formula	symmetry	theory	bulk elastic modulus [GPa]
Zn3Mn2O5	Cmc21, no. 36	r2SCAN meta-GGA	137
ZnGa2GeP4	P-42m, no. 111	r2SCAN meta-GGA	86
Mg4Zn4TeSe5S2	I-42m, no. 121	r2SCAN meta-GGA	57
Sc5Fe2Bi	P4/mmm, no. 123	r2SCAN meta-GGA	70
MgVO2	R-3m	r2SCAN meta-GGA	178
SO2	Aea2, no. 41	r2SCAN+rVV10	12
Ta2N3F	C2/m	r2SCAN meta-GGA	164
ZnMnO2	Pna21, no. 33	r2SCAN meta-GGA	135
Zr3NbO	Pm-3m, no. 221	r2SCAN meta-GGA	150
W5O12	Aem2, no. 39	r2SCAN meta-GGA	148
HfTi3N4	Cmmm, no. 65	r2SCAN meta-GGA	285
HfZrSi	Fmmm, no. 69	r2SCAN meta-GGA	140